Formula  Space group  Case  Theory  Remark  Result
bare Co(0001)  -  ordered monolayer of the amine C4H11N (R-NH2 → RNH2*, R = butyl), 4.76 molecules per nm², 1 per cell  optB88-vdW on rev-vdW-DF2 geometries  this kind of calculation missed its lab check; such changes were mostly too negative; noisy by about 0.05 eV  coating-induced work function change -2.98 eV
reaction Cu(iPr-amd)* → Cu(CH3CH(CH2)NC(CH3)NCH(CH3)CH3)* + H* on Al-terminated θ-CuAl2(001) precovered with 3.8 CH3 per nm²  -  1.83 nm² cell, iPr-amd: N,N'-diisopropylacetamidinate  optB88-vdW//rev-vdW-DF2  the same calculation in rev-vdW-DF2 missed its lab check on clean surfaces' barriers; the surface itself rearranges; the search may have missed a lower arrangement of the layer  E<sub>a</sub>,app (from the gas-phase reactant) -2.82 eV; ΔE<sub>TS</sub> relative to the clean surface (gas-phase reference for both) 0.10 eV
monoclinic hafnium oxide  P2<sub>1</sub>/c, no. 14  H interstitial complexed with N at the O position (H<sub>i</sub>–N<sub>O</sub>), charge +1, spin 1/2, on the O site with 3 Hf at a mean 2.08 Å, about C1 symmetry, nucleus: Hf with 6 O at 2.03 to 2.21 Å and 1 N at 2.50 Å, 2.5 Å from the atom with the most spin  DFT-HSE06  this charge is never the stable one  integrated spin magnetization in the atom's Voronoi volume 0.022 electrons; p contribution to the site's PAW-sphere spin magnetisation 0.003 electrons; d-orbital spin population in the atom's PAW sphere 0.011 electrons
(0001)-oriented β-Si<sub>3</sub>N<sub>4</sub> covered by OH and NH species at respective areal densities of 6.0 and 6.0 per nm²  -  etch step (*N)SiF3 + H2O(g) → *NH + SiF3(OH)(g) (H2O breaking the last Si-N back bond; once the site has reacted with 2 HF), in-plane cell area of 1.50 nm²  RPBE//r2SCAN+rVV10  not checked against measurements; the surface is metastable, as it has a lower form  E<sub>ads</sub> = E(surface + reactant) − E(surface) − E(reactant) -0.15 eV; E<sub>rxn</sub> (non-interacting products minus non-interacting reactants) -0.79 eV; ΔE (separated reactants → adsorbed products) -0.95 eV; desorption energy E<sub>des</sub> of the volatile product 0.15 eV
aqueous Si-Br bond breaking on post-halogen-etch Si (Si(SiH<sub>3</sub>)<sub>3</sub>-Br cluster) with HF as the attacking species  -  3 extra explicit H2O, [etchant] = 1 M, associative pathway  DLPNO-CCSD(T)/CBS//B3LYP-D4 plus ωB97M-V/SMD solvation  this method missed its lab check  free energy of the pre-reaction complex with respect to the isolated reactants at 25 °C 35.3 kJ/mol; free energy of activation from the separated reactants to the first transition state at 25 °C (Si–F bond formation with 2 hydrogen transfers) 44.7 kJ/mol; ΔG(separated reactants → intermediate adduct) at 25 °C 12.5 kJ/mol; Gibbs free energy of the product complex relative to the separated reactants at 25 °C 4.4 kJ/mol
gas-phase fragmentation of the WSCl<sub>4</sub>⁻ anion to WSCl<sub>3</sub>⁻ and atomic chlorine  -  -  ωB97M-V//ωB97X-D3(BJ)  not checked against measurements  E<sub>diss</sub> at 0 K 3.75 eV
single W adatom on uncoated MgO(100)  -  -  rev-vdW-DF2  the same calculation in r2SCAN+rVV10 missed its lab check on metal adatoms  atomic adsorption energy with respect to the isolated atom (negative means binding) -1.672 eV
a-Ta<sub>2</sub>O<sub>5</sub> (4.7 OH/nm²)  -  reaction OH* + BuSH → SBu* + H2O (BuSH = butanethiol), supercell area of 1.27 nm²  optB88-vdW//r2SCAN+rVV10  r2SCAN+rVV10 missed its lab check on barriers; a lower path may exist; one patch of a glass that a learned potential made; the slab has a lower form  E<sub>a</sub> from the adsorbed state 1.17 eV; ΔE‡ relative to the separated reactants -0.23 eV
a-In–Ga–Zn–O with cation ratio In:Ga:Zn = 1:4:1  -  In atom (neighbours O at 2.07, 2.09, 2.12, 2.19 and 2.20 Å; nearest metal Ga at 3.00 Å; 4.5 Å from the defect) at an O vacancy (charge +1; the missing O was bonded to 3 Ga; nearest metals Ga at 1.7 Å, Ga at 2.1 Å, Ga at 2.4 Å, Ga at 3.4 Å and In at 3.6 Å)  LAK on r2SCAN geometries  a learned potential made the glass; this form is never the stable one in HSE06  s-projected atomic spin population (PAW sphere) 0.001 electrons; p spin population ρ<sub>p</sub> inside the atom's PAW sphere 0.000 electrons; d-orbital spin population in the atom's PAW sphere 0.001 electrons
bare Ru(0001)  -  RuO4 adsorbed on a full inhibitor layer of butanal (bound by butanal → C4H7O* + ½ H2; 3.8 per nm²), 1.57 nm² cell  transition-state theory on optB88-vdW//r2SCAN+rVV10  not checked against measurements; it binds more strongly between the inhibitors; the adsorbed precursor is ionized, so this holds only at about one per cell; with estimated vibrations  Arrhenius parameter E<sub>a</sub> of molecular desorption at 250 °C 0.98 eV; log10 k<sub>des</sub> (k<sub>des</sub> in s⁻¹) for desorption of the intact molecule at 150 °C 3.7; log10 k<sub>des</sub> (k<sub>des</sub> in s⁻¹) for desorption of the intact molecule at 250 °C 6.0; log10 k<sub>des</sub> (k<sub>des</sub> in s⁻¹) for desorption of the intact molecule at 350 °C 7.5
MgCl2(10-14)  -  reaction Mg(NMe2)* + Cl* + HNMe2(g) → Mg(NMe2)2* + HCl(g) at a top Mg atom (originally bonded to 5 Cl), 1.56 nm² cell  HSE06-D3(BJ)//r2SCAN+rVV10  not checked against measurements  ligand uptake energy (negative = exothermic) 1.31 eV
amorphous oxide of In and Ga in the atomic ratio 3:1  -  O atom (neighbours Ga at 1.80 Å (which has 3 O), In at 2.20 Å (6 O), In at 2.22 Å (6 O); 2.91 Å from the defect) at an O vacancy (charge +1; the missing O was bonded to 1 In and 2 Ga; nearest metals Ga at 1.7 Å, In at 2.1 Å, Ga at 2.4 Å, Ga at 2.7 Å and Ga at 3.5 Å)  HSE06 on r2SCAN geometries  a learned potential made the glass; this form is never the stable one in HSE06  s-projected atomic spin population (PAW sphere) 0.006 electrons; p spin population ρ<sub>p</sub> inside the atom's PAW sphere 0.103 electrons
bare Cu(111)  -  surface Cu atom (bonded to 2 H and 9 Cu; 0.1 Å above the adsorbate-free surface's top heavy atom) beside the adsorbed product of the step H2 → H* + H* (H2 dissociates at a bond to H), coverage 1.14 per nm²  r2SCAN+rVV10  the product may have lower forms  Cu–H bond length 1.73 angstrom; min. Cu-Cu bond distance 2.51 angstrom; length of the longest copper–copper bond 2.59 angstrom
molybdenum at the coincidence-lattice interface between Ru(0001) and the O-terminated (0001) face of α-quartz SiO<sub>2</sub>  -  one impurity atom per 0.82 nm², near-coincidence match of 13:4 surface cells, in-plane rotation 13.9°, misfit accommodated by straining SiO<sub>2</sub> -0.9% and -0.9%  DFT-r2SCAN  this method missed its lab check; an idealized interface, with no sites tried inside the SiO2; the fracture surfaces are metastable; the bare oxygen-rich face may have a lower form  Rice-Wang strengthening energy per solute atom (positive = strengthening, negative = embrittling), solute remaining on the Ru surface 0.84 eV; areal change in interface separation energy caused by the solute, solute left on the Ru surface 0.16 J/m2
bcc Mo Σ3 (111)[1-10] symmetric tilt GB with F at the boundary  -  interstitial solute, N/A = 1.45 nm⁻²  LAK + Landauer transport  the same calculation in r2SCAN missed its lab check on pure metals' clean boundaries; may not be converged  increase in resistance-area product over the clean boundary 0.049 fΩ m²; RA product 0.856 fΩ m²; mean electron reflection probability 49.9 %; area-normalized Landauer conductance 0.5824 ×10¹⁵ S/m²
bare a-InGaZnO<sub>4</sub>  -  surface Ga atom (bonded to 4 O; 1.2 Å below the surface's top heavy atom; one of 4 alike)  r2SCAN on r2SCAN+rVV10 geometries  one small patch, and a learned potential made the glass  atoms-in-molecules (AIM) charge on Ga in the ground state 1.84 e; QTAIM charge of Ga in the presence of the core hole, including the hole's charge 2.22 e; difference between the highest and lowest initial-state Ga 2p3/2 shifts of like atoms 0.24 eV
YAG (YAG)  -  Zn interstitial (Zn<sub>i</sub>), chemical potentials referenced to the elemental phases  DFT-HSE06  a lower state may be missing; not checked against measurements  E<sub>form</sub> (E<sub>F</sub> at midgap) 3.12 eV; stable charge state q at midgap E<sub>F</sub> 2 e; formation energy (charge +2, Fermi level at VBM) -3.17 eV; formation energy (charge 0, Fermi level at VBM) 7.65 eV
clean Ge(100)-p(2×2) with buckled dimers  -  Cl atom (in ClH2Si; bonded to Si) of reacted SiH2Cl2 (split into ClH2Si (on Ge) and Cl (on Ge)), adsorbate coverage of 0.78 per nm²  HSE06 ΔSCF on r2SCAN+rVV10 geometries  not checked against measurements; other products may be lower  Cl 2p3/2 core-level shift (CLS) from the line of Cl bound to Si in gas-phase SiH<sub>2</sub>Cl<sub>2</sub> -2.09 eV
gaseous CuCp(CNMe)  -  CNMe: methyl isocyanide  PBE0-D3(BJ)  -  permanent dipole moment 6.03 D; orbital energy of the HOMO -5.53 eV; computed E<sub>gap</sub> (HOMO-LUMO) 5.06 eV; ZPE 343.2 kJ/mol; standard molar entropy at 298 K 418 J/(mol K); harmonic IR peak position of the most intense band 2287 cm^-1
gas-phase electron-impact dissociative ionization Ir(NH<sub>3</sub>) + e⁻ → NH<sub>3</sub>⁺ + Ir + 2e⁻  -  -  CCSD(T)//ωB97X-D3(BJ)  not checked against measurements  0 K thermochemical limit for the reaction 11.19 eV
gas-phase reaction MoOF4 + SiF(OH)(OSiH3)2 → MoO(OSiF(OSiH3)2)F3 + HF  -  second reactant: a molecular model of a silanol beside a fluoride; surface modeled: silica  transition-state theory with Eckart tunneling on r2SCAN-D4//ωB97X-D3(BJ) (ωB97X-V for some structures)  not checked against measurements  log10 of the high-pressure-limit rate constant (cm³ molecule⁻¹ s⁻¹) at 100 °C -17.6; log10 of the high-pressure-limit rate constant (cm³ molecule⁻¹ s⁻¹) at 200 °C -17.4; log10 of the high-pressure-limit rate constant (cm³ molecule⁻¹ s⁻¹) at 300 °C -17.2; log10 of the high-pressure-limit rate constant (cm³ molecule⁻¹ s⁻¹) at 400 °C -17.0
a-In–Ga–Zn–O with cation ratio In:Ga:Zn = 5:1:6  -  Zn atom (bonded to 4 O; 3.62 Å from the defect) at interstitial H (charge +1; as a hydroxyl; nearest metals Zn at 2.5 Å, Zn at 2.6 Å, In at 2.6 Å, In at 2.6 Å and In at 2.8 Å)  DFT-r2SCAN  such values missed their lab check; a learned potential made the glass  ⁶⁷Zn quadrupolar coupling constant C_Q 19.4 MHz; electric field gradient asymmetry parameter 0.45
a-In–Ga–Zn–O with cation ratio In:Ga:Zn = 4:1:1  -  O atom (neighbours Ga at 2.05 Å (which has 5 O), In at 2.11 Å (5 O), In at 2.24 Å (6 O), In at 2.29 Å (6 O)), quenched structure 1, no defects  r2SCAN ΔSCF  not checked against measurements; a learned potential made the glass  E<sub>B</sub>(O 1s) − ⟨E<sub>B</sub>(O 1s, defect-free film)⟩ 0.08 eV
HfIrSn  P-62m, no. 189  r2SCAN lattice parameters and atomic positions  r2SCAN + Boltzmann transport with a constant mean free path  not checked against measurements  Δρ<sub>⊥</sub>/ρ<sub>0</sub> (orbital, averaged over three axes, Bλ = 100 T·nm) 0.84 %; Δρ<sub>⊥</sub>/ρ<sub>0</sub> (orbital, averaged over three axes, Bλ = 1000 T·nm) 38 %; ordinary (orbital) longitudinal magnetoresistance averaged over three axes at a field–mean-free-path product of 100 T nm 0.32 %; ordinary (orbital) longitudinal magnetoresistance averaged over three axes at a field–mean-free-path product of 1000 T nm 8.5 %